orthorhombic Ba3YN3 in Pnma | DFT-r2SCAN | magnetic moment per atom: 0.00 μB per atom
monoclinic Cu4MgO5 in C2/c | DFT-HSE06 | calculated smallest direct gap: 3.38 eV
MgCr2ZrTe5 in C2/m | r2SCAN+rVV10 | volume per atom: 26.0 Å³ per atom
rutile-type ZrO2 in P42/mnm, type: fluorite | the RPA on a second structure type (on r2SCAN's orbitals) | RPA energy of the fluorite polymorph relative to this structure: -25 meV per atom | absolute RPA energy difference with respect to the fluorite structure: 25 meV per atom
NaLiGa2Te4 in I-4 | r2SCANh | calculated smallest direct gap: 2.61 eV | calculated SOC-corrected band gap: 2.35 eV | density ρ: 4.39 g cm⁻³ | decomposition energy ΔE_d (compound minus competing phases): 18 meV per atom
orthorhombic Mg3NiU2Ru3SbO20 in Cmm2 | DFT-r2SCAN (remark: the magnetic order is undecided) | magnetic moment per atom: 0.03 μB per atom
HfV4O6 in C2/m | PBEsol+DMFT at 600 K | percentage of magnetic-ion-derived states at the poorer edge of the DMFT gap E_g, reported as 0 if E_g is zero or set by a wide band: 70 %
monoclinic TiVN2 in P2/c | DFT-r2SCAN | E_form: -1.60 eV/atom
orthorhombic LaCuO3 in Pnma | r2SCAN+U | maximum altermagnetic spin splitting: 0.17 eV | mean altermagnetic band splitting: 0.023 eV | energy gain of the most stable altermagnetic configuration over the lowest non-altermagnetic one: 130.9 meV per magnetic atom
orthorhombic Lu4Co4Tl3Ga in Pmm2 | DFT-PBEsol | volume per atom: 18.9 Å³ per atom
trigonal Cu2Hg2SiSe5 in P-3m1 | r2SCAN+rVV10 | E_form: -0.14 eV/atom
monoclinic Ta2SiO7 in C2/c | r2SCAN+rVV10 | calculated smallest direct gap: 4.14 eV
tetragonal Mg3O2Se in I4/mmm | r2SCAN+rVV10 | density ρ: 3.70 g cm⁻³ | decomposition energy ΔE_d (compound minus competing phases): 87 meV per atom | E_coh: 4.73 eV/atom
monoclinic MoCoPt2 in C2/m | DFT-r2SCAN | largest atomic magnetic moment: 2.08 μB | modulus of the electron spin polarization P(E_F): 24 %
Cs3Eu2Cl9 in P-3m1 | the free ion's multiplets | free-ion μ_eff of the f ion at 300 K: 3.1 μB
AgHg2InTe4 in P-42m | r2SCAN+rVV10 | magnetic moment per atom: 0.00 μB per atom
hexagonal TaPt2B in P63/mmc | DFT-r2SCAN | E_form: -0.31 eV/atom
triclinic CrSnSeO4 in P1 | r2SCAN+U+rVV10 | E_form: -1.75 eV/atom
PrCoH in I41/amd | DFT-r2SCAN (remark: not an altermagnet) | degree of spin polarisation of a current flowing in the best direction: 0.00 % | maximum altermagnetic spin splitting: 0.00 eV | mean altermagnetic band splitting: 0.000 eV
tetragonal CuNbPtS4 in I-4 | DFT-r2SCAN | magnetic moment per atom: 0.00 μB per atom
hexagonal Hf2ZrNi9 in P63/mmc, (10-10) face, NM calculation | DFT-r2SCAN | electron work function: 4.20 eV
orthorhombic NaHgAs in Cmcm | r2SCAN+rVV10 | E_form: -0.30 eV/atom
CrO2 in Pmmn | r2SCAN+rVV10 | largest atomic magnetic moment: 1.77 μB | magnetization: 0.75 T | energy of the lowest non-ferromagnetic order relative to the ferromagnetic state: 5 meV per magnetic atom [measured: CrO2 (P42/mnm): saturation magnetisation 0.647 T (298 K)]
CoSe in P42/mnm | r2SCAN+rVV10 | E_form: -0.21 eV/atom [measured: CoSe (P63/mmc): formation enthalpy -14.6 kcal/mol (298 K)]